Simulation summary

We ran PBE+D3(BJ) on CdHgBr4 (P-4m2) (-1% biaxial strain in the (001) plane) and found that its volume per atom is 33.0 Å^3/atom.